With r2SCAN molecular dynamics, we obtain for a recoiling Te atom in Sb₂Te₃ (Bi2Te3-type, 6 Sb nearest neighbours, 140 atoms, 0 K, lattice fixed at r2SCAN+rVV10, PKA launched about 3° off [0001], 48° away from a bonded neighbour, passing 2.4 Å from the Sb atom lying 2.1 Å ahead, one run with an 10.9 eV PKA) a distance of the struck atom from its site (at 7.97 fs) of 0.32 Å, a distance of the struck atom from its site (at 10.77 fs) of 0.43 Å, a distance of the struck atom from its site (at 16.46 fs) of 0.66 Å, a distance of the struck atom from its site (at 25.35 fs) of 0.99 Å, a distance of the struck atom from its site (at 35.04 fs) of 1.32 Å and a distance of the struck atom from its site (at 54.29 fs) of 1.87 Å.
With r2SCAN molecular dynamics, we obtain for a recoiling Sb atom in AlSb (space group F4̄3m, cubic) (single 13.1 eV recoil event, 4 Al nearest neighbours, 144-atom supercell at 0 K, initial velocity ~3° from [111] and 68° from the vector to one of those neighbours, aimed to miss the Al atom 4.6 Å ahead by 2.3 Å) a distance of the struck atom from its site (at 863.64 fs) of 5.54 Å.
Calculations on a recoiling Mo atom in MoS₂ (2H, PKA with 6 S neighbours, 150 atoms, T = 0 K, r2SCAN+rVV10 lattice, direction [0.69 0.31 -1 -0.51], 31° from the closest bond vector, passing 1.2 Å from the S atom 2.1 Å ahead, one run with E_PKA = 22.6 eV) with r2SCAN molecular dynamics yield a distance of the struck atom from its site (at 6.38 fs) of 0.42 Å, a distance of the struck atom from its site (at 9.98 fs) of 0.64 Å, a distance of the struck atom from its site (at 13.95 fs) of 0.86 Å, a distance of the struck atom from its site (at 20.81 fs) of 1.17 Å, a distance of the struck atom from its site (at 30.35 fs) of 1.52 Å and a distance of the struck atom from its site (at 46.3 fs) of 2.06 Å.
Calculations on a recoiling Ga atom in GaN (space group P6₃mc, hexagonal) (wurtzite, PKA bonded to 4 N, 192-atom supercell at 0 K, recoil direction [-0.73 1 -0.27 -0.28], 43° from the direction to a bonded neighbor, impact parameter 1.0 Å with the N atom 3.6 Å ahead, single trajectory at a PKA energy of 61.6 eV) with r2SCAN molecular dynamics yield a distance of the struck atom from its site (at 58.05 fs) of 3.87 Å and a distance of the struck atom from its site (at 85.77 fs) of 4.18 Å.
With r2SCAN molecular dynamics, we obtain for a recoiling Ga atom in GaP (space group F-43m) (bonded to 4 P, 144-atom cell at 0 K, kicked along [0.27 -0.77 1], 48° from pointing at a bonded neighbour, on a line that passes 0.9 Å from the Ga atom 3.8 Å ahead, one trajectory after a recoil of 13.1 eV) a distance of the struck atom from its site (at 6.77 fs) of 0.40 Å, a distance of the struck atom from its site (at 8.69 fs) of 0.52 Å, a distance of the struck atom from its site (at 12.65 fs) of 0.74 Å, a distance of the struck atom from its site (at 18.93 fs) of 1.07 Å, a distance of the struck atom from its site (at 25.66 fs) of 1.40 Å and a distance of the struck atom from its site (at 40.69 fs) of 2.05 Å.
With r2SCAN molecular dynamics, we obtain for a recoiling C atom in SiC (space group P6₃mc, hexagonal) (4H, [0.01 0.04 -0.05 1] PKA from one of the symmetry-inequivalent sites, CN = 4 (Si), 192-atom box, 0 K, E_PKA = 67.5 eV, 69° off a NN direction, impact parameter b = 0.1 Å for Si at 3.1 Å downrange, single run) a distance of the struck atom from its site (at 2.4 fs) of 0.78 Å, a distance of the struck atom from its site (at 3.44 fs) of 1.11 Å, a distance of the struck atom from its site (at 4.86 fs) of 1.55 Å, a distance of the struck atom from its site (at 7.12 fs) of 2.14 Å, a distance of the struck atom from its site (at 10.87 fs) of 2.13 Å and a distance of the struck atom from its site (at 16.29 fs) of 1.53 Å.
Calculations on a recoiling S atom in WS₂ (2H, PKA with 3 W neighbours, 150 atoms, T = 0 K, r2SCAN+rVV10 lattice, direction [-1 0.04 0.96 0.42], 4° from the closest bond vector, passing 0.2 Å from the W atom 2.4 Å ahead, one run with E_PKA = 17.2 eV) with r2SCAN molecular dynamics yield a distance of the struck atom from its site (at 4.48 fs) of 0.45 Å, a distance of the struck atom from its site (at 5.68 fs) of 0.56 Å, a distance of the struck atom from its site (at 8.42 fs) of 0.77 Å, a distance of the struck atom from its site (at 11.9 fs) of 0.88 Å, a distance of the struck atom from its site (at 17.39 fs) of 0.68 Å and a distance of the struck atom from its site (at 26.66 fs) of 0.14 Å.
Calculations on a recoiling P atom in InP (space group F4̄3m, cubic) (single 15.7 eV recoil along [0.17 -1 0.01] in a 144-atom cell at 0 K, 4-fold In coordination, launched 48° from the vector to a bonded neighbour, initial line of flight passing 1.7 Å from the In atom 4.6 Å ahead) with r2SCAN molecular dynamics yield a distance of the struck atom from its site (at 38.35 fs) of 2.99 Å, a distance of the struck atom from its site (at 59 fs) of 3.76 Å, a distance of the struck atom from its site (at 86.68 fs) of 4.58 Å, a distance of the struck atom from its site (at 129.85 fs) of 5.86 Å, a distance of the struck atom from its site (at 193.33 fs) of 5.84 Å and a distance of the struck atom from its site (at 291.57 fs) of 5.72 Å.
With r2SCAN molecular dynamics, we obtain for a recoiling Al atom in AlAs (space group F4̄3m, cubic) (single 24.8 eV recoil event, 4 As nearest neighbours, 144-atom supercell at 0 K, initial velocity ~3° from [111] and 3° from the vector to one of those neighbours, aimed to miss the As atom 2.5 Å ahead by 0.1 Å) a distance of the struck atom from its site (at 3.4 fs) of 0.45 Å, a distance of the struck atom from its site (at 5.17 fs) of 0.67 Å, a distance of the struck atom from its site (at 7.12 fs) of 0.89 Å, a distance of the struck atom from its site (at 11.09 fs) of 1.14 Å, a distance of the struck atom from its site (at 15.98 fs) of 1.01 Å and a distance of the struck atom from its site (at 24.24 fs) of 0.52 Å.
Calculations on a recoiling O atom in MgO (space group Fm3̄m, cubic) (single 42.8 eV recoil event, 6 Mg nearest neighbours, 184-atom supercell at 0 K, initial velocity ~3° from [211] and 33° from the vector to one of those neighbours, aimed to miss the Mg atom 1.8 Å ahead by 1.1 Å) with r2SCAN molecular dynamics yield a distance of the struck atom from its site (at 2.48 fs) of 0.56 Å, a distance of the struck atom from its site (at 3.98 fs) of 0.88 Å, a distance of the struck atom from its site (at 5.53 fs) of 1.19 Å, a distance of the struck atom from its site (at 8.42 fs) of 1.68 Å, a distance of the struck atom from its site (at 12.42 fs) of 2.28 Å and a distance of the struck atom from its site (at 19.14 fs) of 2.66 Å.
Calculations on a recoiling N atom in BN (space group F-43m) (bonded to 4 B, 184-atom cell at 0 K, kicked along [0.32 -0.48 1], 26° from pointing at a bonded neighbour, on a line that passes 0.6 Å from the N atom 4.4 Å ahead, one trajectory after a recoil of 56.3 eV) with r2SCAN molecular dynamics yield a distance of the struck atom from its site (at 25.66 fs) of 3.16 Å, a distance of the struck atom from its site (at 39.68 fs) of 3.43 Å, a distance of the struck atom from its site (at 58.62 fs) of 3.12 Å, a distance of the struck atom from its site (at 87.2 fs) of 2.70 Å and a distance of the struck atom from its site (at 130.89 fs) of 3.14 Å.
With r2SCAN molecular dynamics, we obtain for a recoiling Al atom in AlF₃ (α-AlF₃, CN = 6 (F), 176 atoms, 0 K, knock-on along the Miller–Bravais direction [-0.28 1 -0.72 -0.28], 24° from the closest bond, miss distance 0.8 Å to the F atom 1.6 Å in front, one MD run with 74 eV PKA energy) a distance of the struck atom from its site (at 3.43 fs) of 0.77 Å, a distance of the struck atom from its site (at 4.96 fs) of 1.06 Å, a distance of the struck atom from its site (at 7.29 fs) of 1.44 Å, a distance of the struck atom from its site (at 10.62 fs) of 1.96 Å, a distance of the struck atom from its site (at 16.15 fs) of 2.80 Å and a distance of the struck atom from its site (at 24.46 fs) of 3.96 Å.